{"compound": "Rh14CuZn", "space_group": "P4/mmm", "method": "r²SCAN", "average volume per atom [Å³ per atom]": 13.6}
{"compound": "CsAuUTe3", "space_group": "Cmcm, orthorhombic", "method": "r²SCAN+rVV10", "electron effective mass m* [m_e]": 2.30}
{"compound": "NiCl2F2", "space_group": "P4/mbm, tetragonal", "method": "r²SCAN+U+rVV10", "electron effective mass m* [m_e]": 0.96}
{"compound": "Na3Cr2PaSe6", "space_group": "C2/m, monoclinic", "method": "r²SCAN", "3d orbital population per Cr atom (occupied states)": 4.7, "centroid of the occupied Cr 3d PDOS (E_F = 0) [eV]": -2.47, "6d orbital population per Pa atom (occupied states)": 2.6, "5f orbital population per Pa atom (occupied states)": 1.8, "centroid of the occupied Pa 5f PDOS (E_F = 0) [eV]": -1.71, "4p orbital population per Se atom (occupied states)": 4.7}
{"compound": "NiIrGa", "space_group": "Cm, monoclinic", "method": "r²SCAN", "4p orbital population per Ga atom (occupied states)": 2.3, "centroid of the occupied Ga 4p PDOS (E_F = 0) [eV]": -4.64}
{"compound": "Ta3NbV4O20", "space_group": "Pm, monoclinic", "method": "r²SCAN shifted to the HSE06 gap", "principal refractive index at 589 nm (16° from a)": 2.14, "index of refraction at 589 nm for light polarized 16° from the c-axis": 2.14, "refractive index at 589 nm for light polarized along b": 2.16}
{"compound": "Zr3NbRu2", "space_group": "P4/mmm", "method": "r²SCAN", "average volume per atom [Å³ per atom]": 18.3}
{"compound": "Cs2Li2PaSe4", "space_group": "C2/m, monoclinic", "method": "HSE", "calculated smallest direct gap [eV]": 2.22}
{"compound": "RhPtGa2", "space_group": "P4/mmm, tetragonal", "method": "r²SCAN", "unscreened Drude plasma energy [eV]": 6.63, "lowest unscreened intraband plasma energy over electric-field directions [eV]": 5.16, "lowest plasmon energy [eV]": 18.71, "α_s (opaque sample) [%]": 41, "fraction of daylight transmitted by a 10-nm-thick film [%]": 32, "hyperbolic window width [eV]": 0.00}
{"compound": "Ti2CuZn", "space_group": "P4/mmm, tetragonal", "method": "r²SCAN", "Ti-site V_zz [×10²¹ V/m²]": 0.36, "quadrupole asymmetry parameter for titanium": 0.00, "magnitude of C_Q(Ti) [MHz]": 2.16, "highest-frequency Ti NQR line [MHz]": 0.464, "Cu-site V_zz [×10²¹ V/m²]": 0.13, "quadrupole asymmetry parameter for copper": 0.00}
{"compound": "TiTaMn", "space_group": "Imma, orthorhombic", "method": "r²SCAN", "Ti-site V_zz [×10²¹ V/m²]": 2.61, "quadrupole asymmetry parameter for titanium": 0.03, "magnitude of C_Q(Ti) [MHz]": 15.6, "highest-frequency Ti NQR line [MHz]": 3.34, "Ta-site V_zz [×10²¹ V/m²]": 5.08, "quadrupole asymmetry parameter for tantalum": 0.98}
{"compound": "Fe3GeTe2 (FGT)", "space_group": "P63/mmc, hexagonal", "method": "r²SCAN+rVV10", "remark": "metallic, and in good metals electrons carry most of the heat", "Pugh's ratio B/G": 2.24, "longitudinal sound velocity v_L [km/s]": 3.42, "shear wave velocity [km/s]": 1.81, "average acoustic velocity [km/s]": 2.02, "Debye temperature [K]": 224, "theoretical minimum κ_L [W/mK]": 0.54}
{"compound": "MoOs3", "space_group": "P63/mmc", "method": "r²SCAN", "Mo 4d partial density of states at the Fermi level per eV per Mo atom": 0.48, "Os 5d partial density of states at the Fermi level per eV per Os atom": 0.76}
{"compound": "AgSbS2 (silver antimony sulfide)", "space_group": "P21/m, monoclinic", "method": "r²SCAN+rVV10", "closest Ag–S contact distance [Å]": 2.40, "closest Sb–S contact distance [Å]": 2.45}
{"compound": "LiBaBS3", "space_group": "P21/c, monoclinic", "method": "r²SCAN", "Pugh's ratio B/G": 2.01, "longitudinal sound velocity v_L [km/s]": 4.41, "shear wave velocity [km/s]": 2.41, "average acoustic velocity [km/s]": 2.69, "Debye temperature [K]": 287, "theoretical minimum κ_L [W/mK]": 0.66}
{"compound": "Co(NH3)6(SeCN)Cl2", "space_group": "C2/m, monoclinic", "method": "r²SCAN+rVV10", "C-site V_zz [×10²¹ V/m²]": -3.26, "quadrupole asymmetry parameter for carbon": 0.04, "Se-site V_zz [×10²¹ V/m²]": 57.7, "quadrupole asymmetry parameter for selenium": 0.01}